According to SevenNet-0 (machine-learned potential), Ag2UF6 (#189) has a frequency of the lowest Γ-point optical mode (negative values denote imaginary frequencies) of 24.88 cm⁻¹.

At the GGA-PBEsol level, Co6PtGe4 (#156) shows a theoretical density of 9.979 g/cm³, a nearest-neighbor distance averaged over all atoms of 2.335 Å, an a of 3.938 Å, a c of 10.40 Å and an average nearest-neighbor distance at the 11-coordinate Pt site of 2.652 Å.

At the r²SCAN level, NaLiZnS2 (#8) (with the lattice vectors of NaLiMnS2) shows a bulk modulus B0 of 37 GPa.

According to MS-PBEl, CsCuF4 (#123) has a calculated E_gap of 0.00 eV.

According to TASK, SrMgSCl2 (#10) (remark: doubtful) has a conduction-band effective mass of 0.57 m_0.

At the vdW-DF level, InAl3Sb3As (P3m1) (remark: doubtful: it includes the strain energy of another functional's geometry) shows a formation energy per atom of -0.27 eV atom⁻¹.

According to SevenNet-l3i5 (machine-learned potential), VPtGe (#11) (remark: doubtful: it relaxed to a cell whose proportions differ from the given one's by over 8%) has a frequency of the lowest Γ-point optical mode (negative values denote imaginary frequencies) of 66.60 cm⁻¹.

At the r²SCAN level, RhCoZnAl (#216) shows an atomic volume of 12.4 Å³/atom.

At the LDA level, PtNb2Te6 (#12) (at 2 gigapascals) shows an electronic DOS in a window of about ±0.2 eV centered on the Fermi energy of 0.263 states/eV per atom.

At the HISS level, Bi6GeTe3Se2 (#12) shows a calculated E_gap of 0.00 eV.

At the LDA level, WN (tungsten mononitride) (#186) (initialized in the P63mc phase) shows a calculated E_gap of 0.00 eV.

According to r²SCAN, Ta4CoRh (#216) (remark: not the ground state; doubtful) has an atomic volume of 17.0 Å³/atom.

At the SevenNet-l3i5 (machine-learned potential) level, NiPt3Se4 (#69) shows a G_Hill of 13.82 GPa, a Hill Young's modulus EH of 39.54 GPa, a polycrystalline Poisson's ratio ν (Hill average) of 0.431, a polycrystalline longitudinal elastic wave velocity vl of 3.496 km s⁻¹, a transverse elastic wave velocity in the polycrystal of 1.217 km s⁻¹ and a Debye temperature (elastic) of 148.4 K.

At the HISS level, C38-type manganese aluminum germanide (-1.5% biaxial strain parallel to (001)) shows an electronic DOS in a window of about ±0.2 eV centered on the Fermi energy of 0.294 states/eV per atom, a spin polarisation of the electronic states near the Fermi level of -41.53 % and a maximum atom-resolved spin moment of 3.494 μB. As measured, unstrained MnAlGe (Cu2Sb type, P4/nmm) has an ordered moment of 1.7 μB (for Mn, M(I) site).

According to LDA, NbNi7 (#225) (with the lattice vectors of NbRh7) has an electronic DOS in a window of about ±0.2 eV centered on the Fermi energy of 1.391 states/eV per atom, a spin polarisation of the electronic states near the Fermi level of -57.18 % and a maximum atom-resolved spin moment of 0.827 μB.

At the r²SCAN level, SrMnSb (#129) (at 4.5 gigapascals) shows an atomic volume of 25.3 Å³/atom.

At the r²SCAN level, Li6UO6 (R-3m) (+1% uniaxial strain along [1-100]) shows a static dielectric constant κ of 6.7.

According to GGA-PBEsol, Li2S (lithium sulphide) (#194) (remark: doubtful) has a c of 7.053 Å.

At the MGGAC level, LiO2I (#15) shows a median optical transition energy of 4.872 eV.

According to GGA-PBEsol, H8NC3Cl (P21/c) has a directionally averaged hole effective mass (harmonic mean) of 2.885 m_0.

According to HISS, C14H12N2S4 (#2) (at 4 gigapascals) has a calculated minimum vertical band gap of 1.975 eV.

According to r2SCAN+D3(BJ), SrAt2 (strontium astatide) (#164) has a directionally averaged hole effective mass (harmonic mean) of 0.583 m_0, a G_Hill of 5.83 GPa, a Hill Young's modulus EH of 14.92 GPa, an elastic stiffness c11 of 23.26 GPa and an elastic stiffness c12 of 6.77 GPa.

According to ωB97X, O (oxygen) (#136) (at 1.5 gigapascals) has a maximum atom-resolved spin moment of 0.838 μB.

According to B3LYP, Ag2CaSiS4 (Pmn21) has a calculated minimum vertical band gap of 3.598 eV and a median optical transition energy of 7.548 eV.